Calculated properties

Compound, Case, Functional, Remark, Result
monoclinic HfO2, "(Sc(Hf) + Zr(Hf)) complex, charge +1, spin 1, about C1 symmetry, nucleus: O with 3 Hf at 2.04 to 2.20 Å, 4.03 Å from the atom with the most spin", HSE06, -, ¹⁷O A-tensor eigenvalue of smallest magnitude -0.90 MHz; principal component of A(¹⁷O) with the second-largest magnitude -1.26 MHz; oxygen-17 hyperfine interaction tensor eigenvalue farthest from zero -27.2 MHz; core correction A_1c to the ¹⁷O Fermi-contact hyperfine coupling 7.35 MHz
"aqueous cleavage of the Si-H bond of SiH-H on an edge of a ten-atom cage cut from silicon and capped with H, as on a (100) face (a cluster model of silicon) by HF with H3O⁺", "3 further explicit waters, etchant at 1 mol/L, its parts already together, direct path with no adduct", r2SCAN-D4/SMD//B3LYP-D4, this method missed its lab check, "free energy of the pre-reaction complex with respect to the isolated reactants at 25 °C 34.1 kJ/mol; ΔG_TS relative to the free reactants at 25 °C (Si–F formed, Si–H broken, 3 H transferred) 91.7 kJ/mol; ΔG of the product complex vs. separated reactants (25 °C) -32.0 kJ/mol"
a-HfO2/a-InGaZnO4 stack, "O vacancy (charge +2; 3.3 Å into the amorphous HfO2 from the interface; nearest its centre are O at 2.2 Å, O at 2.3 Å and O at 2.4 Å) in a stack", PBEsol on HSE06 geometries, atoms' shifts narrowly missed their lab check; one small model of the interface, "initial-state Hf 4f XPS shift produced by the defect at a single atomic site 2.6 Å from its center 0.21 eV; initial-state O 1s XPS shift produced by the defect at a single atomic site 2.6 Å from its center 0.41 eV; initial-state O 1s XPS shift produced by the defect at a single atomic site 2.7 Å from its center 0.38 eV; mean initial-state O 1s core-electron binding energy shift (ΔCEBE) induced by the defect on 2 atoms lying 3.1 Å from its centre 0.33 eV; change in O 1s binding energy on introducing the defect (initial-state model, single atom, lower in value of 2 kinds of site 3.2 Å from the defect centre) 0.24 eV; defect-induced O 1s core-level binding energy shift (initial-state approximation, single atom at 3.2 Å from the defect centre, higher-valued of 2 groups there) 0.41 eV"
cyclo[CH(SiI3)CHCHCHCH]* → cyclo[CH(SiI2)CHCHCHCH]* + I* on the Si-terminated ZrSi2(021) surface (axes c < a < b), -, harmonic transition-state theory on optB88-vdW//rev-vdW-DF2, the same calculation in rev-vdW-DF2 missed its lab check on barriers, "log10 of the forward rate coefficient in s⁻¹ at 200 °C 6.5; log10 of the forward rate coefficient in s⁻¹ at 300 °C 7.6; log10 of the forward rate coefficient in s⁻¹ at 400 °C 8.4; log10 of the reverse rate constant in s⁻¹ at 300 °C, per site at unit coverages -1.2; log10 of the reactive sticking coefficient at 300 °C 0.0"